According to RPBE//rev-vdW-DF2, CH2CH* → CH2C* + H* on the Ni/Si-terminated NiSi(010) surface (lattice parameters b < a < c) (remark: not checked against measurements) has a ΔE_rxn (species adsorbed separately) of -0.06 eV.
According to optB88-vdW//rev-vdW-DF2, the surface reaction SiH(ads) → H(ads) + Si(ads) on W(110) (remark: not checked against measurements) has a ΔE_rxn (species adsorbed separately) of -0.30 eV.
At the rev-vdW-DF2//r2SCAN+rVV10 level, the reaction Hf(OtBu)4 → C16H35HfO4* + H* (by C-H scission; Hf(OtBu)4 = tetrakis(tert-butoxo)hafnium) on bare Mo(110) (1.54 nm² cell) (remark: not checked against measurements) shows an energy of the adsorbed products relative to the separated reactants of -2.85 eV.
At the RPBE//rev-vdW-DF2 level, the CH3C(CH)O* fragmentation step giving CH3CO* + CH* on an Ru(0001) slab (remark: not checked against measurements) shows a ΔE_rxn (species adsorbed separately) of -0.16 eV.
According to optB88-vdW//rev-vdW-DF2, the reaction TiI4* + SiH3* → TiI3* + SiH3I* on Si-terminated TiSi(210) (axes b < c < a) (remark: this method puts whole depositions too far uphill) has a ΔE_rxn (species adsorbed separately) of -0.08 eV.
At the rev-vdW-DF2 level, the CoH(a) → Co(a) + H(a) dissociation step on the Si-terminated CoSi2(111) facet (remark: this method puts whole depositions too far uphill) shows a ΔE_rxn (species adsorbed separately) of -0.14 eV.
According to RPBE//r2SCAN+rVV10, the reaction Cl* + H* → HCl(g) (recombinative desorption) at two neighbouring atoms of a step's edge (Si-Cl and Ge-H) on otherwise hydrogen-terminated Si(001) 2x1 surface with non-rebonded SB-type steps (4.73 nm² surface cell) (remark: not checked against measurements; a state with two lone dangling bonds may have a lower, spin-polarized form; its electronic state is in doubt) has an energy of reaction to the separated products of 2.23 eV.
At the r2SCAN+rVV10//rev-vdW-DF2 level, the splitting of SiF2CH3* into CH3* and SiF2* on the tetragonal MoSi2(112) surface with silicon as the outermost layer (remark: not checked against measurements) shows a ΔE_rxn (species adsorbed separately) of -0.14 eV.
At the r2SCAN+rVV10 level, the reaction [C4H12NSi]* + Mo(PhEt)2 → [C4H12NSi]Mo(PhEt)* + PhEt (Mo(PhEt)2 = bis(ethylbenzene)molybdenum) at a full inhibitor layer of bis(dimethylamino)dimethylsilane (bound by SiMe2(NMe2)2 + H* → SiC4H12N* + C2H7N; 2.1 per nm²) on a-SiO2 (4.1 OH/nm²) (1.45 nm² supercell) (remark: not checked against measurements; one patch of a glass that a learned potential made; the slab has a lower form) shows an overall reaction energy, separated reactants to separated products of 1.72 eV.
According to r2SCAN+rVV10, the reaction SiH2CH3* + H* → SiH2* + CH4(g) (elimination from an adsorbed fragment; the group's CH3 leaves with the other site's H) at two bonded surface atoms (Si-SiH2CH3 and Si-H) on otherwise H-terminated Si(110) (1.25 nm² supercell) (remark: not checked against measurements) has a reaction energy (to the separated products, at the best site found) of 1.43 eV.
At the r2SCAN+rVV10//rev-vdW-DF2 level, *CH4 → *CH3 + *H on the Al/Rh-terminated RhAl(110) facet (remark: not checked against measurements) shows a ΔE_rxn (species adsorbed separately) of -0.01 eV.
At the RPBE//rev-vdW-DF2 level, CH2NH* dissociation to CHNH* + H* over the Ru/Si-terminated CsCl-type RuSi(110) slab (remark: not checked against measurements) shows a ΔE_rxn (species adsorbed separately) of 0.12 eV.